Computed values

| crystal | space group | system | functional | net spin moment [μB per atom] |
|---|---|---|---|---|
| Pb2MnHgO4 | P4/mmm, tetragonal | at p = 5 GPa | PBE | 0.00 |